Calculated properties

We ran r2SCAN on BaMgAg2Si (I-4m2) (on the lattice of BaMgAg2Al) and found that its mean nearest-neighbour distance is 2.885 Å and its average of the 4 shortest interatomic distances from the Si site is 2.716 Å.
When NaLiCdTiO4 (I-4) (+1.5% biaxial strain in the (001) plane) is calculated with r2SCAN (remark: without LO-TO splitting), the highest phonon wavenumber at q = 0 (without LO–TO splitting) is 733 cm-1.
We ran r2SCAN on RbKTl2BrCl3 (Pm) and found that its lowest optical-branch frequency at the BZ center (negative for an imaginary mode) is 25.98 cm-1, its direction-averaged optical dielectric constant is 3.031 and its zero-frequency electronic refractive index (directional average) is 1.741.
When K3Ta2BiO9 (P-3m1) is calculated with DSH+SOC, the computed lowest direct band-gap energy E_dir is 4.400 eV.
We ran HSE06 on CdZnSeTe (R3m) and found that its computed band gap E_g is 1.61 eV.
When AlB2N3 (Imm2) (-1% uniaxial strain along [010]) is calculated with HSE06+BSE, the n_BSE(589 nm) is 2.161.
We ran OFR2 on AlB2-type scandium diboride (+3% uniaxial strain along [0001], other dimensions held) and found that its near-Fermi-level density of states (DOS, window half-width ≈ 0.2 eV) is 0.319 states/eV per atom, its average electron speed at the Fermi level is 5.960 10⁵ m/s, its strain energy is 10.10 meV atom⁻¹ and its uniaxial stress σ (positive in tension) is 10.70 GPa.
We ran LDA on InGaS2 (P21/m) (+0.8% biaxial strain in the (010) plane) and found that its cell volume per atom is 25.7 Å3/atom.
We ran r2SCAN on CuAgCoBr4 (I-4) (+3% uniaxial strain along [110], other dimensions held) and found that its maximum site-projected spin moment is 2.506 μB, its strain energy is 2.005 meV atom⁻¹ and its uniaxial stress σ (positive in tension) is 0.762 GPa.
When Ag2CuSiSSe3 (Cm) is calculated with BEEF-vdW, the heat of formation is -0.24 eV per atom.
We ran PET-MAD-S 1.6 (machine-learned potential) on In2Al2P3Sb (R3m) (on the lattice of Ga2Al2P3Sb) (remark: without LO-TO splitting) and found that its highest phonon wavenumber at q = 0 (without LO–TO splitting) is 490 cm-1.
We ran r2SCAN+rVV10 on ditantalum silicide (Ta2Si) (I4/mcm) (+2.4% biaxial strain in the (110) plane) and found that its near-Fermi-level density of states (DOS, window half-width ≈ 0.2 eV) is 0.517 states/eV per atom.
We ran TPSS on L10 NiFe (+1.5% uniaxial strain along [100]) and found that its near-Fermi-level density of states (DOS, window half-width ≈ 0.2 eV) is 0.615 states/eV per atom, its DOS spin polarization near E_F is -47.11 %, its maximum site-projected spin moment is 2.642 μB, its strain energy is 2.319 meV atom⁻¹ and its uniaxial stress σ (positive in tension) is 4.724 GPa. Measurements on unstrained Fe0.5Ni0.5 (alloy, Fm-3m) find an ordered moment of 2.6 μB (for Fe, neutron diffraction and magnetometry).
We ran r2SCAN on InB3N4 (P-43m) (-1% biaxial strain in the (111) plane) and found that its computed band gap E_g is 3.79 eV.
We ran MACE-MPA-0 (machine-learned potential) on Sc3RhAl3Si2 (P-62m) and found that its elastic tensor component C44 is 88.98 GPa, its VRH Poisson's ratio is 0.223, its polycrystalline P-wave velocity is 6.956 km/s, its transverse elastic wave velocity in the polycrystal is 4.152 km/s and its Debye temperature from elastic constants is 531.7 K.
When SnPtS3Se (P3m1) is calculated with r2SCAN+D3(BJ), the computed band gap E_g is 0.71 eV.
When vanadium aluminum carbide MAX phase (P63/mmc) (-1.5% biaxial strain in the (11-20) plane, other dimensions held) is calculated with HSE06, the lowest optical-branch frequency at the BZ center (negative for an imaginary mode) is 121.7 cm-1.
When LiCa4P3N6 (Im-3m) is calculated with PBEsol, the heat of formation is -0.53 eV per atom.
We ran r2SCAN on Ba2Pb2SbSe2Br (I4/mmm) (remark: doubtful: the cell and its end members may not have kept one structure) and found that its energy relative to the composition-weighted average of Ba4SbSe2Br and Pb4SbSe2Br in their I4/mmm forms is 15.32 meV atom⁻¹.
We ran r2SCAN on ScCo2Pb (Fm-3m) and found that its cell volume per atom is 15.7 Å3/atom.
When zirconium trisulfide (ZrS3) (P21/m) (-2% uniaxial strain along [100]) is calculated with revM11, the computed band gap E_g is 7.03 eV. In experiments on unstrained ZrS3 (ZrSe3 type, P21/m), the optical gap is 2.2 eV (optical absorption).
When CaFe2Al3 (P4/mmm) (+3.38% shear strain between [110] and [001]) is calculated with r2SCAN, the lowest optical-branch frequency at the BZ center (negative for an imaginary mode) is 116.9 cm-1.
We ran r2SCAN+rVV10 on Au2CrO2 (P-3m1) (-1% biaxial strain in the (0001) plane) and found that its cell volume per atom is 12.7 Å3/atom.
When In3GaAsSb3 (R3m) is calculated with MACE-MPA-0 (machine-learned potential), the isotropic shear modulus μ (Hill approximation) is 19.55 GPa, the Young's modulus E in the Hill approximation is 51.20 GPa, the elastic tensor component C11 is 77.07 GPa, the elastic tensor component C12 is 31.72 GPa, the elastic tensor component C13 is 26.14 GPa and the elastic tensor component C33 is 80.50 GPa.